Formula	Symmetry	Case	Functional	Remark	Result	observed
Zr3Fe	P4/mmm	(110) surface, 9.0 Å film	PBEsol	-	mean distance to the nearest neighbour 2.670 Å; distance between the film's outermost nuclei 6.713 Å; shortest distance between two atoms 2.518 Å	-
Ta2VO6	P42/mnm	Zr substituting for Ta, 1 in 8	r²SCAN	not the ground state	net spin moment of the cell 11 μB; largest spin moment on one atom 2.089 μB	-
orthorhombic-I hafnium dioxide	Pbca, orthorhombic	(010) slab, 5.0 Å thick	HISS+SOC	-	calculated band gap 6.1 eV	bulk HfO2 (phase not stated): band gap = 5.6 eV
Bi6WO12	R-3, rhombohedral	substitutional sulfur on the oxygen site (next to 1 W), 1/24 substitution	r²SCAN	doubtful: a label or description may not fit the structure that was computed	mean distance from the doped site to its nearest neighbour 2.539 Å	-
rubidium hexachlorotechnetate (Rb2TcCl6)	Fm-3m, cubic	neutral rubidium vacancy, 36-atom supercell	r²SCAN+SOC	-	density of states within about 0.4 eV of the Fermi level 0.864 states/eV per atom	-
wolframite-type scandium orthotantalate	P2/c, monoclinic	-	CAM-B3LYP	-	median energy of the optical transitions 13.21 eV	-
Rb2PoBr6	Fm-3m	(111) surface, 18.7 Å film	r²SCAN	-	calculated band gap 2.9 eV	-
GeSiC3	Imm2, orthorhombic	-	r²SCAN	-	density of states within about 0.4 eV of the Fermi level 0.082 states/eV per atom	-
LaRuSbO6	P312, trigonal	(11-20) slab, 10.5 Å thick	r²SCAN	doubtful: the cells may be in different spin or electronic states, so their differences needn't come from the stated change	surface energy 1.3 J/m2	-
Ba4SbBr5	C2/m	(010) surface, 9.8 Å film	HSE06	-	mean distance to the nearest neighbour 3.212 Å; distance between the film's outermost nuclei 8.325 Å; shortest distance between two atoms 3.155 Å	-
Ba2IrO4	I4/mmm	Sc substituting for Ir, 1 in 5	r²SCAN	doubtful: it includes the strain energy of another functional's geometry	substitution energy -8.4 eV	-
Cs2SbSnH	P-1, triclinic	substitutional silicon on the antimony site, 1/6 substitution	HLE17	-	net spin moment of the cell 1 μB; largest spin moment on one atom 0.253 μB	-
Sr2MgBi2	Cmc21, orthorhombic	(110) slab, 9.4 Å thick	HSE06	-	calculated smallest direct gap 0.883 eV	-
In2Ga3AlAs6	P-4m2	Cd substituting for Ga (site 2 of 2), 1 in 6	MACE-MPA-0 (machine-learned potential)	-	substitution energy 0.5 eV	-
MnCoPd2Ni6	C2, monoclinic	-	MACE-MPA-0 (machine-learned potential)	-	bulk modulus 175 GPa	-
CeAgSi2	Cmcm	(001) surface, 8.3 Å film	r²SCAN	-	magnetic moment 0.2 μB/atom	-